First-principles data

When a surface Ru atom (bonded to 6 Al and 4 Ru, and to Cl of the adsorbate; 0.1 Å above the adsorbate-free surface's top heavy atom) beside reacted HCl (split into Cl (on Al and Ru) and H (on Ru)) on clean RuAl(110) (coverage 1.00 per nm²) is calculated with r2SCAN+rVV10 (remark: other products may be lower), the minimum bond distance r<sub>min</sub>(Ru–Al) is 2.53 Å, the length of the longest ruthenium–aluminum bond is 2.67 Å, the min. Ru-Ru bond distance is 2.90 Å, the maximum Ru–Ru bond length is 3.03 Å and the Ru–Cl(ads) bond length is 2.48 Å.
When Pt<sub>V</sub> in VSi<sub>2</sub> (vanadium silicide) in P6<sub>2</sub>22, hexagonal is calculated with PBEsol + defect scattering theory (remark: not checked against measurements; only the initial slope, as a whole at.% may add far less), the direction-averaged residual resistivity per atomic percent in the dilute limit is 67.3 μΩ cm per at.%.
When the P42/mnm phase of SnO<sub>2</sub> in which chlorine substitutes for 1.04% of the oxygen atoms (5.7×10²⁰ dopants per cm³) (periodic array of neutral dopants, at the undoped r2SCAN lattice, site symmetry mm2) is calculated with DFT (r2SCAN) (remark: not checked against measurements; another form is close in energy, and other methods may prefer it), the lattice strain Δc/c₀ at zero stress is 0.323 %, the strain normal to the c axis if the cell were allowed to relax is 0.385 %, the (Δa/a)/N<sub>dopant</sub> is 6.34 Å3 and the calculated bandgap shift caused solely by the dopants' lattice strain is -0.125 eV.
When the band of the antisymmetric deformation of CH3 bonded to Si (6 modes per cell) at the reacting site after the step O-H* + SiMe3(NMe2) → O-SiMe3* + HNMe2 on α-Al<sub>2</sub>O<sub>3</sub>(0001) (hydroxylated, bridging OH: 15.3 nm⁻²) (1.4 nm² cell) is calculated with DFT-PBEsol (remark: such values missed their lab check in r2SCAN+rVV10; the product may have lower forms), the ω<sub>harm</sub> (intensity-weighted mean) is 1409 1/cm.
When GaAs:S (F-43m, N_S = 8.1×10²⁰ cm⁻³, 3.7% of As sites) (periodic array of neutral dopants, at the undoped r2SCAN lattice, no spin-orbit coupling) is calculated with HSE06 on r2SCAN geometries (remark: not checked against measurements), the energy shift of the top of the valence band on doping, with the cores of the host atoms lined up is -0.087 eV, the Bloch character retained by the valence band edge is 97 %, the sulfur character of the valence band edge is 1.1 %, the host-core-aligned shift of the conduction band minimum (CBM) with doping is -0.304 eV, the remaining spectral weight at the bottom of the conduction band is 73 % and the proportion of the CBM wavefunction residing on S is 6.2 %.
We ran DD-r2SCAN on Al on Si's site next to interstitial O in diamond cubic Si in Fd-3m (in its lowest form at each charge) and found that its E(+1/-1) - E<sub>VBM</sub> is 0.17 eV, its dε(+1/-1)/dP, referenced to the VBM is 23 meV/GPa and its pressure dependence of the (+1/-1) level depth below E<sub>C</sub>, d(E<sub>C</sub> − E<sub>T</sub>)/dP is -40 meV/GPa.
We ran DFT (r2SCAN) on BaCu<sub>8</sub>P<sub>4</sub> (barium copper phosphide) in I4/m, tetragonal (r2SCAN structure) and found that its areal ballistic conductance for transport normal to the (001) plane is 0.483 ×10¹⁵ S/m², its areal ballistic conductance for transport normal to the (100) plane is 0.269 ×10¹⁵ S/m², its areal ballistic conductance for transport normal to the (110) plane is 0.273 ×10¹⁵ S/m², its areal ballistic conductance for transport normal to the (101) plane is 0.469 ×10¹⁵ S/m² and its areal ballistic conductance for transport normal to the (111) plane is 0.457 ×10¹⁵ S/m².
We ran r2SCAN on r2SCAN+rVV10 geometries on an N atom (in BClH2N; bonded to 2 H and B; accepting an H bond from O, donating an H bond to O) of the adsorbed product of the step O-BCl2* + NH3 → O-BCl(NH2)* + HCl (earlier: BCl3 binds at O-H and loses Cl as HCl) on hydroxylated α-cristobalite SiO<sub>2</sub>(101) (single silanols, 4.9 OH/nm²) (coverage 0.61 per nm²) (remark: the product may have lower forms) and found that its ground-state partial charge on N from Bader analysis is -1.65 e, its q<sub>Bader</sub>(N) with the core hole (hole charge included) is -1.45 e and its increase in the adsorbate's Bader electron population with the core hole (an overestimate of the charge transfer) is 0.15.
We ran r2SCAN+rVV10 on a C atom (bonded to O and 2 C; one of 2 alike) of intact adsorbed acetylacetone (enol) on clean MgO(100) (coverage 0.71 per nm²) (remark: at best metastable, as a reacted form is lower) and found that its r(C-O) is 1.26 Å, its min. C-C bond distance is 1.42 Å, its maximum C–C bond length is 1.49 Å and its height h above the top non-H atom of the adsorbate-free slab is 3.0 Å.
We ran RPBE on interstitial H at the Σ3 (112)[1-10] symmetric tilt grain boundary in CsCl-type IrAl (one solute atom per 0.88 nm²) (remark: not checked against measurements) and found that its change in ideal work of separation per segregant atom, Rice-Wang thermodynamic model, segregant remaining at its as-fractured site (negative if embrittling) is -1.16 eV.
We ran collision-limit rate theory on ωB97M-V//ωB97X-D3(BJ) on the gas-phase formation of MoO<sub>2</sub>ClI and Al(CH<sub>3</sub>)<sub>2</sub>I from MoO<sub>2</sub>I<sub>2</sub> and Al(CH<sub>3</sub>)<sub>2</sub>Cl via ligand exchange (remark: not checked against measurements; no saddle was found, and the real rate may be far lower) and found that its base-10 logarithm of an upper bound on the probability of reaction per collision (100 °C, high-pressure limit) is -1.5, its base-10 logarithm of an upper bound on the probability of reaction per collision (200 °C, high-pressure limit) is -1.1, its base-10 logarithm of an upper bound on the probability of reaction per collision (300 °C, high-pressure limit) is -0.9 and its base-10 logarithm of an upper bound on the probability of reaction per collision (400 °C, high-pressure limit) is -0.7.
When oxygen vacancy (V_O) in amorphous indium gallium zinc oxide with In:Ga:Zn = 1:4:1 (174-atom sample no. 8) is calculated with hybrid DFT (HSE06) (remark: a learned potential made the glass; not checked against measurements; the RPA puts such levels lower in energy), the depth of the thermodynamic transition level ε(+2/0) below the CBM, using the most stable site for each charge is 0.10 eV.
When a vacuum-separated Hf<sub>0.5</sub>Zr<sub>0.5</sub>O<sub>2</sub> (010) slab containing 6 cation layers and constructed from the monoclinic structure (space group P21/c) (Hf and Zr in alternate planes, with 2 × (O replaced by NH) on each face per 27 Å² cell) is calculated with r2SCAN+rVV10 (remark: not checked against measurements), the effective coordination number (ECN) in cation layer 1 from the surface, top and bottom averaged is 5.55, the effective coordination number (ECN) in cation layer 2 from the surface, top and bottom averaged is 6.65 and the effective coordination number (ECN) in cation layer 3 from the surface, top and bottom averaged is 6.7.
We ran scalar-relativistic CCSD(T) on a single gas-phase pair of neutral Sr and Nb atoms (lowest electronic state found, relative to the separate atoms) (remark: not checked against measurements) and found that its V(r = 0.9 Å) is 314.4 eV, its V(r = 1 Å) is 203.8 eV, its V(r = 1.1 Å) is 133.4 eV, its V(r = 1.2 Å) is 87.69 eV, its V(r = 1.3 Å) is 58.05 eV and its V(r = 1.4 Å) is 38.58 eV.
We ran HISS on Cl_O in amorphous In-Ga-Zn-O (In:Ga:Zn = 2:1:2) (at an O site originally bonded to Zn at 2.01 Å, In at 2.08 Å, In at 2.19 Å, In at 2.24 Å) (remark: a learned potential made the glass; not checked against measurements; one site in one model) and found that its energy of the oxygen vacancy filling reaction with half a molecule of Cl<sub>2</sub> (defect charge 0 unfilled and +1 filled, Fermi level at the conduction band minimum, negative if favoured) is -1.24 eV and its energy of the oxygen vacancy filling reaction with half a molecule of Cl<sub>2</sub> (defect charge +2 unfilled and +1 filled, Fermi level at the conduction band minimum, negative if favoured) is -3.21 eV.
We ran ωB97M-V/C-PCM//B3LYP-D4 on the aqueous reaction HF + H3FO6Si4 (SMILES F[Si]12O[SiH]3O[SiH](O[SiH](O3)O1)O2) → H4F2O6Si4 (SMILES O[SiH]1O[SiH]2O[SiH](O1)O[Si](F)(F)O2) (undissociated molecules at 1 mol/L in pure water, no explicit solvent) (remark: checked against only a few measurements) and found that its Δ<sub>r</sub>G(25 °C) is -78.8 kJ/mol.
We ran DFT (r2SCAN) on an O atom (bonded to 4 In; 3.12 Å from the defect) at an O vacancy (charge +2; the missing O was bonded to 3 In and 1 Zn; nearest metals In at 2.5 Å, In at 2.5 Å, In at 2.6 Å, Zn at 2.7 Å and In at 3.3 Å) in amorphous phase of In-Ga-Zn-O with 10:1:1 cation stoichiometry (remark: not checked against measurements; a learned potential made the glass; without the cell's charged background, about 0.2 eV higher per unit of positive charge; with the core hole its sign may differ) and found that its initial-state O 1s core-level shift (CLS) from the mean O binding energy in the defect-free film is 0.28 eV and its ΔE<sub>B</sub>(O 1s, initial state) with respect to the same site in the defect-free cell is 0.23 eV.
When the gas-phase dissociative ionization e⁻ + SnMe2(SiH3) → SnMe(SiH3) + CH3⁺ + 2 e⁻ is calculated with r2SCAN-D4//ωB97X-D3(BJ) (remark: not checked against measurements), the 0 K thermochemical threshold energy is 11.91 eV.
When the reaction TaCp(CO)4* → Ta(CO)4* + (Cp)* on Si-terminated TaSi2(10-12) is calculated with optB88-vdW//rev-vdW-DF2 (remark: this method puts whole depositions too far uphill; the surface itself rearranges), the reaction energy at infinite separation of the adsorbed species is -0.48 eV.
We ran transition-state theory on rev-vdW-DF2//r2SCAN+rVV10 (no better than guessing on published processes) on the initial uptake of SiH2I2 after the inhibitor aniline (100 Pa; a full layer wherever it stays) on bare TiN(100) versus amorphous Si3N4 with 4.3 NH2 and 4.3 NH per nm² (precursor at 10 Pa) (remark: this method missed its lab check on sticking probabilities; first steps on ideal surfaces, not a film's selectivity; one patch of a glass that a learned potential made; the limits are for a further step that takes 1 s or no time; the slab has a lower form; this approach missed its lab check on selectivity; uptake on TiN(100) is rough) and found that its lower-bound log₁₀ uptake-rate ratio, TiN(100)/Si<sub>3</sub>N<sub>4</sub>, at 250 °C is -20.3, its lower-bound log₁₀ uptake-rate ratio, TiN(100)/Si<sub>3</sub>N<sub>4</sub>, at 400 °C is -18.2, its lower-bound log₁₀ uptake-rate ratio, TiN(100)/Si<sub>3</sub>N<sub>4</sub>, at 550 °C is -16.9, its log10(r_TiN(100)/r_Si<sub>3</sub>N<sub>4</sub>) upper bound (250 °C) is -11.5, its log10(r_TiN(100)/r_Si<sub>3</sub>N<sub>4</sub>) upper bound (400 °C) is -8.4 and its log10(r_TiN(100)/r_Si<sub>3</sub>N<sub>4</sub>) upper bound (550 °C) is -6.5.
We ran r2SCAN+rVV10 on indium-doped Al<sub>0.83</sub>Sc<sub>0.17</sub>N, rocksalt phase, doping level 2.08% of cation sites (stress-free, one quasi-random Al39Sc8InN48 cell) and found that its volume per cation site is 17.78 Å3.
We ran optB88-vdW//rev-vdW-DF2 on a C5H5 overlayer on Al-terminated Al<sub>3</sub>Ti(110) (1.4 nm² cell) (remark: not checked against measurements) and found that its average formation energy per adsorbate at a coverage of 0.7 nm⁻², relative to gas-phase CH<sub>4</sub> and H<sub>2</sub> is 5.11 eV, its average formation energy per adsorbate at a coverage of 1.4 nm⁻², relative to gas-phase CH<sub>4</sub> and H<sub>2</sub> is 5.09 eV, its average formation energy per adsorbate at a coverage of 2.1 nm⁻², relative to gas-phase CH<sub>4</sub> and H<sub>2</sub> is 5.12 eV, its average formation energy per adsorbate at a coverage of 2.9 nm⁻², relative to gas-phase CH<sub>4</sub> and H<sub>2</sub> is 5.19 eV, its average formation energy per adsorbate at a coverage of 3.6 nm⁻², relative to gas-phase CH<sub>4</sub> and H<sub>2</sub> is 5.29 eV and its average formation energy per adsorbate at a coverage of 4.3 nm⁻², relative to gas-phase CH<sub>4</sub> and H<sub>2</sub> is 5.37 eV.
When Be-doped wurtzite Zn<sub>0.67</sub>Mg<sub>0.33</sub>O with Be on 8.33% of cation sites (stress-free, one quasi-random Zn28Mg16Be4O48 cell) is calculated with hybrid DFT (HSE06) (remark: this method missed its lab check), the calculated energy gap (counting any defect levels) is 3.49 eV.
When CH4 adsorbed on hydroxylated hexagonal La2O3(0001), with 10.0 OH per nm² (coverage 0.83 per nm², intact) is calculated with ωB97M-V//r2SCAN+rVV10 (remark: not checked against measurements; one of several forms of this termination; the surface is metastable, as it has a lower form), the ΔE<sub>ads</sub> (negative means binding) is -0.23 eV.